Computed values

amorphous InGaZnO4 generated with a cooling rate of 3 K/ps, O atom (neighbours Zn at 2.00 Å (which has 4 O), Zn at 2.01 Å (5 O), Zn at 2.07 Å (4 O), In at 2.18 Å (5 O); 2.35 Å from the defect) at interstitial H (charge 0; as H on metal; nearest metals Zn at 1.7 Å, Zn at 1.7 Å, Ga at 2.8 Å, In at 3.1 Å and In at 3.2 Å)
functional: HSE06 on r2SCAN geometries
remark: a learned potential made the glass; the structure isn't a minimum in HSE06; this form is never the stable one in HSE06
¹⁷O isotropic hyperfine coupling constant: -44.0 MHz
¹⁷O HFC tensor principal value of least magnitude: -13.0 MHz
principal ¹⁷O hyperfine coupling constant of intermediate magnitude: -14.0 MHz
largest-magnitude principal value of the ¹⁷O hyperfine tensor: -106 MHz